Computed values

## Cd4HgO5 (C2/m), (100) surface, 4.8 Å film
r²SCAN results
average nearest-neighbor distance ⟨dNN⟩: 2.079 Å
geometric slab thickness excluding atomic radii: 4.089 Å
minimum atomic pair distance r_min: 2.008 Å

## MgRuO4, (001) film, about 8 Å thick ({101} on the underlying tetragonal axes), with S for the outermost O
PBEsol results
average nearest-neighbor distance ⟨dNN⟩: 1.904 Å
thickness t measured between outermost atomic centres: 7.963 Å
substituent–host NN distance in the slab: 2.175 Å

## LaY2In (100) (I-4m2), 7.1 Å film
r²SCAN results
average nearest-neighbor distance ⟨dNN⟩: 3.259 Å
geometric slab thickness excluding atomic radii: 5.389 Å
minimum atomic pair distance r_min: 3.197 Å

## Ti5GaSb2 (101) (I4/mcm), 4.6 Å film
r²SCAN results
average nearest-neighbor distance ⟨dNN⟩: 2.669 Å
geometric slab thickness excluding atomic radii: 3.463 Å
minimum atomic pair distance r_min: 2.574 Å

## Mg2YCu2Ge2 (11-20) (R-3m), 10.5 Å film
r²SCAN results
average nearest-neighbor distance ⟨dNN⟩: 2.574 Å
geometric slab thickness excluding atomic radii: 9.050 Å
minimum atomic pair distance r_min: 2.426 Å

## ZrPdSb (001) (Pnma), 4.0 Å film
r²SCAN results
average nearest-neighbor distance ⟨dNN⟩: 2.724 Å
geometric slab thickness excluding atomic radii: 2.810 Å
minimum atomic pair distance r_min: 2.674 Å

## TiSi, (010) film, about 8 Å thick, with Nb for the outermost Ti
PBEsol results
average nearest-neighbor distance ⟨dNN⟩: 2.625 Å
thickness t measured between outermost atomic centres: 6.333 Å
substituent–host NN distance in the slab: 2.627 Å

## NbRu4CuAl4 (Amm2), (010) surface, 6.3 Å film
r²SCAN results
average nearest-neighbor distance ⟨dNN⟩: 2.557 Å
geometric slab thickness excluding atomic radii: 4.426 Å
minimum atomic pair distance r_min: 2.515 Å